Simulation summary

Compound; Space group; Case; Functional; Remark; Result
clean Pt(111); -; "Mo atom (in F5Mo; bonded to 5 F, and to Pt of the surface) of the adsorbed product of the step MoF6 → MoF5* + F*, at a coverage of 0.94/nm²"; r2SCAN ΔSCF on r2SCAN+rVV10 geometries; "not checked against measurements; the program warned about the relaxation's electronic state; the product may have lower forms; less sure for a transition metal in a compound"; "XPS chemical shift of Mo 3d5/2 vs. Mo bonded to 6 F in MoF₆(g) (adsorbate-free surface work function added) -6.60 eV; Mo 3d5/2 binding-energy shift excluding final-state relaxation, with the pre-adsorption surface work function added (reference: Mo bonded to 6 F in gas-phase MoF₆) -2.16 eV; final-state (FS) term of the Mo 3d5/2 CLS (ref. Mo bound to 6 F in MoF₆ gas, adsorbate-free surface WF added) -4.44 eV"
a-InZnO (In:Zn = 1:5); -; "Zn atom (bonded to 4 O; 3.89 Å from the defect) at an O vacancy (charge 0; the missing O was bonded to 4 Zn; nearest metals Zn at 1.6 Å, Zn at 1.7 Å, Zn at 1.8 Å, Zn at 2.0 Å and Zn at 3.4 Å)"; LAK on r2SCAN geometries; "such values missed their lab check; a learned potential made the glass"; ⁶⁷Zn quadrupole coupling C_Q (eQV_zz/h) 16.4 MHz
second TS in the cleavage of the Ti-N linkage of the TiF₃-NHTi(OH)₃ cluster by HF in water, modelling the surface oxide on an Ti nitride; -; "3 further explicit waters, etchant at 1 mol/L, a path on which the metal first binds the new group; at this point: Ti-N breaks"; ωB97M-V/SMD//B3LYP-D4; -; "Ti-N Wiberg bond order (bond to the leaving group) 0.06; q_IAO(central Ti) 1.66 e; charge of the departing N atom in the intrinsic atomic orbital basis -0.86 e"
amorphous In2O3; -; "O atom (of a hydroxyl; neighbours In at 2.15 Å (which has 6 O), In at 2.25 Å (6 O), In at 2.27 Å (6 O); H at 0.992 Å; 0.99 Å from the defect) at interstitial H (charge +1; as a hydroxyl; nearest metals In at 2.6 Å, In at 2.6 Å, In at 2.6 Å, In at 2.7 Å and In at 2.8 Å), 1 eV broadening, energy scale calibrated to ZnO's measured peak"; r2SCAN with a full core hole; "not checked against measurements; a learned potential made the glass"; "cross section at the 1st of 2 maxima in the O K-edge NEXAFS spectrum 0.76 Mb; X-ray absorption cross-section σ at the 2nd of 2 O K-edge peaks 1.55 Mb"
(-111)-oriented monoclinic ZrO₂ after surface hydroxylation (4.5 × 10¹⁴ OH/cm² in bridging sites); -; "C atom (bonded to O and W; one of 6 alike) of intact adsorbed W(CO)6, at a coverage of 0.75/nm²"; HSE06 ΔSCF on r2SCAN+rVV10 geometries; "its lab check passed, but had no case like this; less sure, as electrons probably drifted into a level that the hole pulls down"; C 1s binding energy (referenced to the vacuum level of the adsorbate-free surface, calibrated to one measured line) 293.17 eV
amorphous Ga-Zn oxide (Ga:Zn = 2:1); -; "O atom (bonded to 3 Ga; 3.40 Å from the defect) at an O vacancy holding two H (charge 0; as two H on metals; the missing O was bonded to 2 Ga and 2 Zn; nearest metals Zn at 1.7 Å, Ga at 2.0 Å, Ga at 2.2 Å, Zn at 2.4 Å and Zn at 3.5 Å)"; HSE06 on r2SCAN geometries; "such values missed their lab check; a learned potential made the glass"; ¹⁷O C_Q 7.36 MHz
unfunctionalized (10-10) face of ZnO in the wurtzite structure; -; "surface Zn atom (bonded to 3 O, and to F of the adsorbate; level with the adsorbate-free surface's top heavy atom) beside the adsorbed product of the step WF6 → WF5* + F*, at a coverage of 0.75/nm²"; r2SCAN+rVV10; the product may have lower forms; "shortest Zn–O bond length 1.89 Å; length of the longest zinc–oxygen bond 2.05 Å; Zn–F(ads) bond length 2.09 Å"
clean Ir(111); -; ordered monolayer of the phosphonic acid C8H19O3P (R-PO(OH)2 → RPO3* + H2, R = octyl), 3.93 molecules/nm², 1 per cell; r2SCAN+rVV10 on rev-vdW-DF2 geometries; "not checked against measurements; a thicker slab probably binds a little more strongly"; ΔE_rxn per molecule (vs uncoated surface + gas, negative if favourable) -1.69 eV
fluorite CaF₂; -; Al interstitial, in the most stable geometry along its diffusion pathway; HSE; "a rival form or path lies close; not checked against measurements"; "defect relaxation volume in charge state +1 at EF = E_VBM 25.1 Å³; relaxation volume at charge +1, Fermi level at the bottom of the conduction band 37.3 Å³"
YAl3N4; Cm; Ce on Al's site, an ordered alloy, on the 2a site with 4 N neighbours at a mean 1.96 Å; HSE; "less sure for a partly filled d or f shell; a charge may not be stable; the host's gap may be too narrow; not checked against measurements"; "charge-state transition level (0/−3) referenced to the VBM 3.71 eV; charge-state transition level (0/−3) under the CBM 0.02 eV"
an O vacancy near the interface of amorphous Al2O3 on monolayer WSe2; -; 2.1 Å into the amorphous Al2O3 from interface 1, total charge +1, reaction: H in the O vacancy → the vacancy + H on a nearby anion; r2SCAN+rVV10; "one path at one site in one model; may include a change elsewhere in the stack; an end point may not be fully relaxed; the end is hardly a minimum; not checked against measurements"; reverse reaction barrier 0.00 eV
cubic AlNi; No. 221; constant hydrostatic P = −2 GPa, tension ∥ [100], other σij relaxed, σ and ε referenced to the state under P alone; RPBE; -; "σ_true at 15% tensile strain 7.44 GPa; σ_true at 17.5% tensile strain 8.52 GPa; σ_true at 20% tensile strain 9.55 GPa; σ_true at 22.5% tensile strain 10.7 GPa; σ_true at 25% tensile strain 12.2 GPa; σ_true at 27.5% tensile strain 14.1 GPa"